[r²SCAN] Pb₂SSe (P4/mmm), at 4 gigapascals: change in volume = -6.196 %
[GGA-PBEsol] SrTi₂ZrO₆ (P4/mmm), at 4 gigapascals: change in volume = -1.940 %